| Formula | Symmetry | Case | Functional | Result |
|---|---|---|---|---|
| Ge4STe3 | Cm | neutral Te-on-Ge antisite (site 2 of 3), 32-atom cell | r2SCAN | mean outward shift of the defect site's first shell of neighbours 0.141 Å; largest shift of a host atom 0.301 Å |
| bismuth telluride (Bi2Te3) | - | isolated sheet | PBEsol | electron affinity 4.46 eV |
| cadmium hafnium tin oxide (Cd2HfSnO6) | Cm | - | SevenNet-0 (machine-learned potential) | volume 14.1 Å³/atom |
| Fe4Ni | Fmmm | - | PBEsol | density of states within about 0.2 eV of the Fermi level 0.986 states/eV per atom; spin polarisation near the Fermi level -23.48 %; largest spin moment on one atom 2.541 μB |